Calculations on electron ionization of gaseous Ni(CO)2(NH3) with neutral loss of Ni(CO)2 to leave NH3⁺ and 2 free electrons with PBE0-D3(BJ)//ωB97X-D3(BJ) (remark: not checked against measurements) yield a thermochemical onset at 0 K of 10.95 eV.

Calculations on the gas-phase dissociative electron attachment e⁻ + Ga(Me-amd) → Ga⁻ + Me-amd (Me-amd: N,N'-dimethylacetamidinato) with CCSD(T)//ωB97X-D3(BJ) (remark: not checked against measurements; an atom's spin-orbit lowering may be too small) yield a thermochemical onset at 0 K of 3.45 eV.

With B2GP-PLYP-D3(BJ)//ωB97X-D3(BJ), we obtain for the gas-phase reaction e + VO2Cl → VOCl + O⁺ + 2e (remark: not checked against measurements) a thermochemical onset at 0 K of 19.79 eV.

With PBE0-D3(BJ)//ωB97X-D3(BJ), we obtain for the gas-phase reaction e + AsHCl2 → AsCl2 + H⁺ + 2e (remark: not checked against measurements) a thermochemical onset at 0 K of 16.29 eV.

Calculations on the gas-phase dissociative ionization e⁻ + TeH(NHMe) → Te(NHMe) + H⁺ + 2 e⁻ with ωB97M-V//ωB97X-D3(BJ) (remark: not checked against measurements) yield a thermochemical onset at 0 K of 15.99 eV.

With r²SCAN-D4//ωB97X-D3(BJ), we obtain for the gas-phase reaction e + CF3COF → CF3CO + F⁺ + 2e (parent molecule: trifluoroacetyl fluoride) a thermochemical onset at 0 K of 22.58 eV.

Calculations on the gas-phase dissociative ionization e⁻ + HiPr-fmd → (CH3)2CHNHCHNC(CH3)2 + H⁺ + 2 e⁻ (parent molecule: N,N'-diisopropylformamidine) with ωB97M-V//ωB97X-D3(BJ) yield a thermochemical onset at 0 K of 17.05 eV.

With B2GP-PLYP-D3(BJ)//ωB97X-D3(BJ), we obtain for the gas-phase dissociative electron attachment e⁻ + SiH3(dmp) → SiH3 + dmp⁻ (dmp: 3-dimethylaminopropyl) (remark: not checked against measurements) a thermochemical onset at 0 K of 3.66 eV.

Calculations on dissociative electron capture by Ga(OH) in the gas phase to form Ga⁻ and OH with CCSD(T)//ωB97X-D3(BJ) (remark: not checked against measurements; an atom's spin-orbit lowering may be too small) yield a thermochemical onset at 0 K of 4.46 eV.

Calculations on the gas-phase dissociative electron attachment e⁻ + Cu(allyl) → Cu⁻ + allyl with ωB97M-V//ωB97X-D3(BJ) (remark: not checked against measurements) yield a thermochemical onset at 0 K of 0.70 eV.

Calculations on dissociative electron capture by gaseous CHF2CHF2 to give CHF2CF2 + H⁻ (parent molecule: 1,1,2,2-tetrafluoroethane) with CCSD(T)//ωB97X-D3(BJ) (remark: not checked against measurements) yield a thermochemical onset at 0 K of 3.70 eV.

With B2GP-PLYP-D3(BJ)//ωB97X-D3(BJ), we obtain for the gas-phase dissociative ionization e⁻ + GaMe(OH) → GaMe⁺ + OH + 2 e⁻ (remark: not checked against measurements) a thermochemical onset at 0 K of 10.70 eV.

With B2GP-PLYP-D3(BJ)//ωB97X-D3(BJ), we obtain for the gas-phase dissociative ionization e⁻ + IrClBr3 → IrBr3 + Cl⁺ + 2 e⁻ (remark: not checked against measurements; a ground state's spin is unsure) a thermochemical onset at 0 K of 15.29 eV.

Calculations on the gas-phase dissociative ionization e⁻ + ScCp3 → ScCp2⁺ + Cp + 2 e⁻ with PBE0-D3(BJ)//ωB97X-D3(BJ) (remark: not checked against measurements) yield a thermochemical onset at 0 K of 8.07 eV.

Calculations on the gas-phase dissociative ionization e⁻ + RhClBr → RhCl + Br⁺ + 2 e⁻ with PBE0-D3(BJ)//ωB97X-D3(BJ) (remark: not checked against measurements) yield a thermochemical onset at 0 K of 14.48 eV.

Calculations on the gas-phase dissociative ionization e⁻ + SeHBr → SeBr + H⁺ + 2 e⁻ with B2GP-PLYP-D3(BJ)//ωB97X-D3(BJ) (remark: not checked against measurements) yield a thermochemical onset at 0 K of 16.46 eV.